Computed values

bixbyite indium(III) oxide (Ia-3, cubic), substitutional Mn impurity at the In site, substitutional on Wyckoff letter d (multiplicity 24), surrounded by 6 oxygen atoms averaging 2.19 Å away / r2SCAN with HSE06 band edges (remark: the carriers may be the host's own; a charge may not be stable; such peaks were too low in GaN; this method missed its lab check on levels) / emission peak if radiative (electron capture at charge +2): 1.42 eV
alpha-tellurium dioxide (P4_12_12, tetragonal), substitutional In impurity at the Te site / r2SCAN with HSE06 band edges (remark: such peaks were too low in GaN) / emission peak if radiative (hole capture at charge -3): 1.95 eV
zircon-type hafnium silicate, substitutional Ti impurity at the Si site / r2SCAN with HSE06 band edges (remark: such peaks were too low in GaN; this method missed its lab check on levels) / emission peak if radiative (hole capture at charge -1): 4.77 eV
Cu2O (Pn-3m), interstitial Ti / r2SCAN with HSE06 band edges (remark: a lower state may be missing; a charge may not be stable; an unsure finite-size correction; such peaks were too low in GaN) / emission peak if radiative (electron capture at charge +3): 1.29 eV
4H-silicon carbide (P6_3mc, hexagonal), Ar interstitial / r2SCAN with HSE06 band edges (remark: the carriers may be the host's own; a lower state may be missing; such peaks were too low in GaN) / emission peak if radiative (hole capture at charge 0): 1.13 eV
rhombohedral yttrium oxyfluoride, substitutional C impurity at the F site / r2SCAN with HSE06 band edges (remark: such peaks were too low in GaN) / emission peak if radiative (electron capture at charge +3): 1.55 eV
ferroelectric lithium niobate, substitutional N impurity at the O site / r2SCAN with HSE06 band edges (remark: such peaks were too low in GaN; this method missed its lab check on levels) / emission peak if radiative (electron capture at charge 0): 1.81 eV
ferroelectric lithium tantalate, substitutional Ru impurity at the Li site / r2SCAN with HSE06 band edges (remark: such peaks were too low in GaN) / emission peak if radiative (electron capture at charge +3): 2.02 eV
CuAu-I GaAlAs2, substitutional Zr impurity at the Al site, alloy with an ordered atomic arrangement / r2SCAN with HSE06 band edges (remark: such peaks were too low in GaN; this method missed its lab check on levels) / emission peak if radiative (hole capture at charge 0): 1.13 eV
Al7 Ga1 N8 (Cm, monoclinic), substitutional Na impurity at the Al site, ordered-alloy cell, site 2a, N coordination number 4, mean interatomic distance to these N atoms 1.90 Å / r2SCAN with HSE06 band edges + a polaron self-interaction correction (remark: a lower state may be missing; such peaks were too low in GaN) / emission peak if radiative (electron capture at charge -1): 2.35 eV
anatase titanium dioxide, Cl interstitial / r2SCAN with HSE06 band edges (remark: a lower state may be missing; such peaks were too low in GaN) / emission peak if radiative (hole capture at charge -1): 0.93 eV
β-gallium(III) oxide (C2/m, monoclinic), Mn interstitial / r2SCAN with HSE06 band edges (remark: a lower state may be missing; an unsure finite-size correction; such peaks were too low in GaN) / emission peak if radiative (electron capture at charge +4): 1.02 eV